formula; space group; case; functional; remark; calculated band gap [eV]; experiment
KLiS; -; (100) film, about 13 Å thick, with Na for the outermost K; GGA-PBEsol; -; 2.65; -
MgHg3SeTe3; R3m; -; WC; -; 0.00; -
BaRh2Sb; R-3m; (11-20) surface, 4.5 Å thick layer; HSE; -; 0.00; -
MgZn5Se4Te2; P31m; -; HISS; -; 2.62; -
LaAu3; P6_3/mmc; -; optB86b-vdW; -; 0.00; -
Fe4Pt3Co; P-1; -; r2SCAN+rVV10; -; 0.00; -
BaCaTi2O6; Pmm2; -; GW (G0W0 from r2SCAN); -; 3.98; -
rubidium ozonide; P2_1/c; (0 0 1) surface, 11.2 Å thick layer; GGA-PBEsol; -; 0.70; -
Sc2Ir3In2; Cm; -; HSE; -; 0.00; -
strontium mononitride; C2/m; -; HSE; -; 0.00; -
SrCaSn; F-43m; -; HSE; -; 1.07; -
Zr4RhGe; I422; (1 0 0) surface, 13.1 Å thick layer; HISS+SOC; -; 0.00; -
Mg3WRh4; I4/mmm; (1 0 0) surface, 10.9 Å thick layer; HSE; -; 0.00; -
Ru2PtAl3; Cmmm; -; r²SCAN; -; 0.00; -
Cr2Pt6B; Fm-3m; (1 1 1) surface, 18.4 Å thick layer; r²SCAN; -; 0.00; -
Be6NiZn; R-3m; (11-20) surface, 9.2 Å film; r2SCAN+rVV10; -; 0.00; -
HfMnIrRh; F-43m; (1 1 0) surface, 8.9 Å thick layer; HSE; -; 0.00; -
Mg3PtAu2; P4/mmm; (101) surface, 9.1 Å film; DFT-LDA; -; 0.00; -
VSn2Se6; R-3; nanosheet, 1 ML; HSE06+D3(BJ); "not the ground state; doubtful"; 0.00; -
ZrMnGe; I4/mmm; -; DFT-LDA; -; 0.00; -
La2TiN2Te2; I4/mmm; -; HSE; -; 0.50; -
YHfSb; P4/nmm; -; HSE12s; -; 0.00; -
Cu2HgGeS3Se; Cm; -; HISS; -; 1.47; -
Ta3Au; P4/mmm; -; HSE03; -; 0.00; Ta3Au (A15, Pm-3n): band gap 0 eV (a metal, no gap)